Calculated properties

compound & symmetry & theory & result \\
\hline
Ca8Cd3Ag & P422 & DFT-PBEsol & energy of formation -0.2 eV per atom \\
C2P2Ti3V & P3m1 & MS1 & density of states within about 0.2 eV of the Fermi level 0.429 states/eV per atom \\
Cd2Mg4SeTe5 & P1 & SevenNet-0 (machine-learned potential) & shear modulus (Hill average) 10.85 GPa; Young's modulus (Hill average) 29.57 GPa; highest zone-centre vibration of the computed cell 248.2 cm⁻¹; energy of mixing from Mg2CdTe3 and Mg2CdSe3 in the Cc structure 8.476 meV/atom; Poisson's ratio (Hill average) 0.362; longitudinal speed of sound in a polycrystal 3.430 km/s \\
ordered Ta0.5Nb2.5Co & I4/mmm & PET-OMat-S (machine-learned potential) & lowest optical phonon at the zone centre (negative if imaginary) 59.67 cm⁻¹ \\